Calculated properties

## TiPt$_{3}$Se$_{8}$ [P$\bar{3}$m1], neutral point defect v$_\text{Pt}$ (site 2 of 2), simulation box of 36 atoms
rVV10 results
electronic density of states near the Fermi level (within about 0.4 eV): 0.424 states/eV per atom

## Nb$_{2}$W$_{6}$Mo$_{3}$ [C2/m]
LDA results
electronic density of states near the Fermi level (within about 0.4 eV): 0.510 states/eV per atom

## Ti$_{3}$TaC$_{2}$N$_{2}$ [R$\bar{3}$m], neutral point defect v$_\text{Ti}$ (next to 6 N), simulation box of 32 atoms
r2SCAN results
electronic density of states near the Fermi level (within about 0.4 eV): 0.277 states/eV per atom

## CuAg$_{4}$ [Immm]
PBEsol results
electronic density of states near the Fermi level (within about 0.4 eV): 0.270 states/eV per atom